HSE run on LiAgC2 (space group P-6m2, hexagonal) finished: calculated smallest direct gap = 3.185 eV